With r2SCAN with spin–orbit coupling, we obtain for trigonal Al2GaInCl8 [P-3m1] a VB spin splitting of 0.00 meV, a valence-band spin-splitting coefficient α of 0.00 eV Å, a conduction-band spin splitting Δc of 0.00 meV and a conduction-band spin-splitting coefficient α of 0.00 eV Å.
With r²SCAN, we obtain for BaSrYBiO6 [P222] an average partial charge on barium by Bader partitioning of 1.58 e, an average partial charge on strontium by Bader partitioning of 1.65 e, an average partial charge on yttrium by Bader partitioning of 2.21 e, an average partial charge on bismuth by Bader partitioning of 2.61 e and an average partial charge on oxygen by Bader partitioning of -1.34 e.
Calculations on rhombohedral YSrS2 [R-3m] with r²SCAN yield an E_f of -2.33 eV/atom.
Calculations on ε-VO(PO4) [Cc] with r2SCAN shifted to the HSE06 gap yield a refractive index in the long-wavelength limit of 2.05, a high-frequency dielectric constant of 4.20, an index of refraction at 589 nm of 2.14, an optical anisotropy Δn in the long-wavelength limit of 0.071, a Δn at 589 nm of 0.069 and an Abbe value of 14.
With r²SCAN, we obtain for monoclinic Pt4Mn [C2/m] a per-atom electron population of the occupied Mn(3d) states of 5.5, an occupied Mn 3d band centre relative to EF of -2.89 eV, a per-atom electron population of the occupied Pt(5d) states of 9.0 and an occupied Pt 5d band centre relative to EF of -3.42 eV.
Calculations on triclinic Ti4MgLa3O12 [P1] with r2SCAN+U yield a per-atom electron population of the occupied La(5d) states of 1.2, a lanthanum 5d band centre (filled states only, valence band top at zero) of -5.43 eV, a per-atom electron population of the occupied La(4f) states of 0.2, a lanthanum 4f band centre (filled states only, valence band top at zero) of -4.34 eV, a per-atom electron population of the occupied Ti(3d) states of 2.1 and a titanium 3d band centre (filled states only, valence band top at zero) of -4.19 eV.
Calculations on monoclinic Ga4Ni7La3 [C2/m] with r²SCAN yield a per-atom electron population of the occupied La(5d) states of 2.4, an occupied La 5d band centre relative to EF of -2.73 eV, a per-atom electron population of the occupied La(4f) states of 0.2, an occupied La 4f band centre relative to EF of -1.64 eV, a per-atom electron population of the occupied Ni(3d) states of 8.9 and an occupied Ni 3d band centre relative to EF of -1.82 eV.
Calculations on monoclinic TiMn7Ca3Sr5O24 [Cm] with r2SCAN+U yield an effective DOS Nv (T = 300 K) of 9.6e+19 cm^-3, a separation of the two highest valence bands in the VBM spin channel of 0.02 eV and a separation of the valence-band edges of the two spin channels of 0.05 eV.
Calculations on monoclinic AgYBr4 [C2/m] with r2SCAN+rVV10 yield an electron effective mass of 1.10 m₀.
With r²SCAN, we obtain for tetragonal GaAgNaF6 [P4_2nm] a hull distance of 39 meV per atom, an energy of cohesion of 3.73 eV/atom and a density ρ of 4.48 g/cm^3.
Calculations on monoclinic Mo3Ta [P2_1/m] with r²SCAN yield a mean Ta Bader volume of 15.1 Å3 and a mean Mo Bader volume of 16.5 Å3.
With r²SCAN, we obtain for Hf2As [Pnnm] a volume of 19.5 Å³ per atom.
Calculations on tetragonal Pd4MgY3 [P4/mmm] with r²SCAN yield a ρλ product along the least favorable axis of 13.2 ×10⁻¹⁶ Ω m².
Calculations on TiRh5Ga2 [I4/mmm] with r²SCAN yield an interband ε2 at 3 eV of 21 and an interband ε2 at 5 eV of 6.1.
Calculations on tetragonal CuPt4La2Si3 [P-4m2] with r²SCAN yield an interband ε2 at 3 eV of 12 and an interband ε2 at 5 eV of 8.8.
Calculations on filled skutterudite Ru4EuSb12 with r2SCAN+U yield an average on-site plus induced spin moment μs per Eu of 6.72 μ_B.
Calculations on Mn2Cu3Sb4 [P63/mmc] with r²SCAN yield a ρλ product along the least favorable axis of 24.3 ×10⁻¹⁶ Ω m² and a transport spin polarization Pt of 46 %.
With r2SCAN+rVV10, we obtain for triclinic C10H10Br2HgN6O2 [P-1] an electron effective mass of 8.70 m₀.
With r2SCAN+rVV10, we obtain for monoclinic TlKSiSe3 [C2/m] an electron effective mass along the b axis of 0.57 m₀, an effective electron mass at 6° to the [10−1] direction of 1.0 m₀ and an effective electron mass at 15° to the [101] direction of 2.4 m₀.
Calculations on Heusler SnHfRu2 [Fm-3m] with r²SCAN yield an average partial charge on ruthenium by Bader partitioning of -1.02 e, an average partial charge on hafnium by Bader partitioning of 1.64 e and an average partial charge on tin by Bader partitioning of 0.39 e.
With r²SCAN, we obtain for orthorhombic Sn2CrSe4 [Pbam] a rigidity modulus of 10.9 GPa, a modulus of elasticity of 27.4 GPa, a transverse contraction ratio of 0.26, a density ρ of 5.61 g/cm^3, a bulk modulus of elasticity of 15.6 GPa and a universal anisotropy factor AU of 5.0.
Calculations on triclinic FeMgF6 [P-1] with r2SCAN+U yield an E_f of -2.74 eV/atom.
With r²SCAN, we obtain for AgPdPt2O6 [Cmmm] a theoretical bandgap of 0.00 eV.
With HSE06, we obtain for monoclinic Zn2P2S6 [C2/m] a theoretical smallest valence-to-conduction band separation at the same k-point of 3.57 eV and a theoretical band-gap energy (incl. SOC) of 3.18 eV. Experimentally, it has an optical gap of 3.4 eV.